amorphous In-Ga-Zn oxide (In:Ga:Zn = 2:1:1), In atom (bonded to 6 O; 3.80 Å from the defect) at an O vacancy holding one H (charge +1; as H on metal; the missing O was bonded to 2 In and 2 Zn; nearest metals Zn at 2.0 Å, In at 2.2 Å, In at 2.2 Å, Zn at 2.5 Å and Zn at 3.5 Å) by r2SCAN (remark: not checked against measurements; a learned potential made the glass; without the cell's charged background, about 0.2 eV higher per unit of positive charge; with the core hole its sign may differ) -> initial-state chemical shift of the In 1s binding energy from its mean in the defect-free film 0.03 eV, ΔE_B(In 1s, initial state) with respect to the same site in the defect-free cell 0.15 eV
amorphous In-Zn-O with In:Zn = 1:2, In atom (with a share of the trapped electrons; neighbours O at 2.12, 2.13, 2.22, 2.28 and 2.52 Å; nearest metal Zn at 2.67 Å; 1.97 Å from the defect) at an O vacancy (charge 0; the missing O was bonded to 2 In and 2 Zn; nearest metals In at 2.0 Å, Zn at 2.0 Å, Zn at 2.1 Å, In at 2.4 Å and Zn at 3.4 Å) by r2SCAN (remark: not checked against measurements; a learned potential made the glass; it may ionize in a larger cell; with the core hole its sign may differ) -> initial-state chemical shift of the In 1s binding energy from its mean in the defect-free film 0.21 eV, ΔE_B(In 1s, initial state) with respect to the same site in the defect-free cell 0.40 eV
a-InGaZnO (In:Ga:Zn = 1:4:1), In atom (bonded to 6 O; 2.23 Å from the defect) at an O vacancy (charge 0; the missing O was bonded to 1 In and 2 Ga; nearest metals Ga at 1.3 Å, Ga at 1.6 Å, In at 2.2 Å, In at 3.4 Å and Ga at 3.4 Å) by r2SCAN (remark: not checked against measurements; a learned potential made the glass; with the core hole its sign may differ) -> initial-state chemical shift of the In 1s binding energy from its mean in the defect-free film 0.02 eV, ΔE_B(In 1s, initial state) with respect to the same site in the defect-free cell 0.34 eV
InGaZnO4 in the amorphous phase, In atom (bonded to 6 O; 3.65 Å from the defect) at an O vacancy (charge 0; the missing O was bonded to 2 In and 1 Ga; nearest metals Ga at 1.7 Å, In at 1.9 Å, In at 2.7 Å, In at 3.5 Å and In at 3.6 Å) by r2SCAN (remark: not checked against measurements; a learned potential made the glass; with the core hole its sign may differ) -> initial-state chemical shift of the In 1s binding energy from its mean in the defect-free film 0.15 eV, ΔE_B(In 1s, initial state) with respect to the same site in the defect-free cell -0.08 eV